First-principles data

## Ca3RhSn3 (C2/m), (110) surface, 8.4 Å film
HSE06 results
remark: doubtful: it includes the strain energy of another functional's geometry
surface energy per unit area: 0.8 J/m2

## Sn$_2$Si$_5$C$_6$Ge (P1, no. 1)
r²SCAN results
lattice parameter a: 3.196 Å
lattice parameter b: 5.800 Å
unit cell dimension c: 10.11 Å

## YSc$_5$AlN$_7$ (Cm, no. 8), neutral scandium vacancy (site 3 of 5), 42-atom cell
LDA results
remark: doubtful
total spin magnetic moment of the cell: 1.004 Bohr magnetons

## Nb$_2$Ru (P$\bar{3}$m1, no. 164), (11$\bar{2}$0) surface plane, 6.7 Å film
PET-OMAD-S (machine-learned potential) results
surface energy per unit area: 2.4 J/m2

## Mg$_3$Sc$_3$Pd$_2$Au, (10$\bar{1}$0) slab, about 12 Å thick (on the ordered crystal's own axes), with In for the outermost Mg
PBEsol results
density of states within about 0.2 eV of the Fermi energy: 0.817 states/eV per atom

## Mg$_2$HfZrN$_4$ (P2/m, no. 10), lithium at the magnesium position (site 1 of 2), 1 in 8
r²SCAN results
lattice parameter a: 5.438 Å
lattice parameter b: 3.199 Å
unit cell dimension c: 5.545 Å
average distance from the dopant site to its 6 nearest neighbors: 2.317 Å
change in average atomic volume: -0.004 %

## Sr$_4$Ir$_2$O$_9$ (P$\bar{3}$m1, no. 164)
r²SCAN results
magnetic moment: 0.3 μ_B/atom

## YAgOSe (R$\bar{3}$m, no. 166), (11$\bar{2}$0) surface plane, 7.9 Å film
HSE06 results
calculated VBM–CBM gap: 2.0 eV

## CaIrNiP$_2$ (I$\bar{4}$m2, no. 119)
LDA results
remark: doubtful: it includes the strain energy of another functional's geometry
enthalpy of formation: -0.9 eV/atom

## Sr$_2$NiCu$_3$Si$_2$ (P3m1, no. 156), (11$\bar{2}$0) surface plane, 10.2 Å film
r²SCAN results
density of states within about 0.2 eV of the Fermi energy: 0.444 states/eV per atom

## EuIrAl$_4$Si$_2$ (P4/mmm, no. 123), lanthanum at the europium position, 1 in 4
HSE06 results
substitution energy E$_{sub}$: -0.7 eV

## ScSbSe2Te, neutral Se vacancy (next to 2 Sb and 1 Sc) in a sheet, 30-atom cell
r²SCAN results
calculated largest gap near E$_F$: 0.280 eV
calculated occupied-unoccupied gap: 0.280 eV

## TaMn$_2$Si (Fm$\bar{3}$m, no. 225)
PBEsol results
magnetic moment: 0.2 μ_B/atom

## InSb$_2$Se (R3m, no. 160), nanosheet, 3 layers
r2SCAN+D3(BJ) results
remark: doubtful
electron work function: 5.4 eV

## AgGa$_2$AsTe$_2$ (I$\bar{4}$m2, no. 119)
PBEsol results
remark: doubtful: it relaxed to a cell whose proportions differ from the given one's by over 8%
cell volume per atom: 27 A^3/atom

## Sr2CaAg2Al7 (C2/m), neutral Sr interstitial, 36-atom cell
HSE12s results
density of states within about 0.4 eV of the Fermi energy: 0.333 states/eV per atom

## CrTiHfN$_3$ (P3m1, no. 156)
PBEsol results
remark: not the ground state
calculated VBM–CBM gap: 0.0 eV

## K$_2$Ag$_2$ZrTe$_4$ (C222, no. 21)
r²SCAN results
elastic Debye temperature θ$_D$: 128.5 K

## Ta$_4$V$_2$C$_3$ (P3m1, no. 156), neutral interstitial tantalum, 36-atom cell, from the pure elements
r²SCAN results
formation enthalpy: 10.6 eV

## YZrAs (P4/nmm)
HSE06 results
calculated VBM–CBM gap: 0.0 eV

## Sr3Cu2Ge3 (Cmcm), neutral Sr vacancy (9-fold site), 32-atom cell, from the pure elements
HSE06 results
remark: doubtful: it includes the strain energy of another functional's geometry
formation enthalpy: 2.5 eV

## HfFe$_4$Ni (F$\bar{4}$3m, no. 216)
PBEsol results
polycrystalline transverse sound velocity: 3.080 km s⁻¹
elastic Debye temperature θ$_D$: 442.8 K

## Fe$_6$IrSn (C2/m, no. 12)
r²SCAN results
density of states within about 0.4 eV of the Fermi energy: 0.535 states/eV per atom
spin polarization around the Fermi energy: -33.36 %
maximum local spin moment: 3.066 Bohr magnetons

## H$_6$AlO$_4$I (C2/c, no. 15), tin at the aluminum position, 1 in 4
r²SCAN results
substitution energy E$_{sub}$: 6.1 eV

## AlBiSe, lead at the bismuth position in a sheet, 1 in 12
HSE06 results
remark: doubtful
electron work function: 4.0 eV

## Sc$_3$HfCu$_2$ (P4/mmm, no. 123), (110) surface plane, 6.8 Å film
HSE06 results
remark: doubtful: it includes the strain energy of another functional's geometry
surface energy per unit area: 1.5 J/m2

## MoAl$_5$ (C2/c, no. 15), silver at the aluminum position (next to 10 Al and 2 Mo), 1 in 30
r2SCAN-L results
density of states within about 0.4 eV of the Fermi energy: 0.212 states/eV per atom

## SrCu$_3$Ge$_2$ (P6$_3$/mmc, no. 194), silver at the copper position (7-fold site), 1 in 18
r²SCAN results
lattice parameter a: 4.141 Å
unit cell dimension c: 14.49 Å
average distance from the dopant site to its 7 nearest neighbors: 2.648 Å
change in average atomic volume: 1.265 %

## Sr2Ca2Mg2P2BiSb (Cm)
SCAN results
remark: doubtful: it includes the strain energy of another functional's geometry
excess enthalpy over a mechanical mixture of Cmc21 SrCaMgPSb and Cmc21 SrCaMgPBi: 0.920 meV/atom

## Ag3Te (P63/mmc), (0001) surface, 4.7 Å film
PBEsol results
density of states within about 0.2 eV of the Fermi energy: 0.282 states/eV per atom

## Bi$_2$S$_2$Se, nanosheet
rMS-RPBEl results
electron affinity χ: 5.1 eV

## Ru$_4$Cu$_3$O$_{12}$ (Im$\bar{3}$, no. 204)
TM results
density of states within about 0.4 eV of the Fermi energy: 0.696 states/eV per atom